{"compound": "CsHg2GaSe4", "space_group": "I222", "system": "(001) surface, 13.7 Å film", "method": "r²SCAN", "surface energy [J/m2]": 0.1}
{"compound": "Pt3Rh2", "space_group": "I4/mmm, #139", "method": "PET-MAD-S 1.6 (machine-learned potential)", "elastic constant C44 [GPa]": 94.88, "Poisson's ratio (Hill average)": 0.342, "longitudinal speed of sound in a polycrystal [km/s]": 4.360, "transverse speed of sound in a polycrystal [km/s]": 2.135, "elastic Debye temperature [K]": 291.3}
{"compound": "Co4Ni4Ti", "space_group": "I4/mmm, #139", "method": "EAM (force field)", "elastic constant C44 [GPa]": 100.2, "highest zone-centre vibration of the computed cell [cm⁻¹]": 315.3, "energy of mixing from TiNi8 and TiCo8 in the I4/mmm structure [meV/atom]": 1.402, "Poisson's ratio (Hill average)": 0.324, "longitudinal speed of sound in a polycrystal [km/s]": 5.542, "transverse speed of sound in a polycrystal [km/s]": 2.828}
{"compound": "(10-10) CuGe2Mg3Y3 surface", "space_group": "P-62m, #189", "system": "thickness t = 18.6 Å", "method": "r²SCAN", "density of states within about 0.2 eV of the Fermi level [states/eV per atom]": 0.370}